monoclinic Hg2 Mg1 Mn3 Te6 (C2) by DFT-r2SCAN → formation energy from the elements -0.5 eV/atom
trigonal Co2 Pd1 (P3̄m1) by DFT (LDA) → net magnetization 1.2 μB/atom
TmIn3 (Pm-3m) by rMS-RPBEl → formation energy from the elements -0.4 eV/atom
rhombohedral ordered GeS₀.₅Te₀.₅ (R3m) by HSE06@PBE → computed direct band gap 0.511 eV
tetragonal Pd1 Sn6 (P4/mmm) by DFT-HSE06 (remark: without LO-TO splitting) → highest phonon wavenumber at q = 0 (without LO–TO splitting) 137 cm^-1
La6GeTe3S2 (C2/m), -1.2% uniaxial strain along [010] by HSE12s+SOC → density of states N(E) averaged over approximately E_F ± 0.4 eV 0.377 states/eV per atom
orthorhombic Co5 Ni3 (Cmmm) by DFT-r2SCAN → longest Ni–neighbour distance in the first coordination sphere 2.491 Å
monoclinic Ge7 Si2 Sn3 (Cm) by SCAN → density of states N(E) averaged over approximately E_F ± 0.4 eV 0.100 states/eV per atom
monoclinic As1 Bi1 Sb2 Ti4 (P2/m) by DFT-HSE06 → density of states N(E) averaged over approximately E_F ± 0.2 eV 0.414 states/eV per atom
tetragonal As1 F5 Fr2 O1 (I4mm), uniaxial strain ∥ [110]: -2.4% by MVS (remark: doubtful) → m_h* (harmonic average over directions) 3.279 m0
hexagonal Al3 Cu2 Gd1 (P6/mmm) by rMS-RPBEl → net magnetization 1.2 μB/atom
monoclinic Co2 Cu2 Ni3 (C2/m) by DFT-PBEsol → density of states N(E) averaged over approximately E_F ± 0.2 eV 1.049 states/eV per atom, spin polarisation of the electronic states near the Fermi level -66.63 %, maximum local spin moment 1.627 μ_B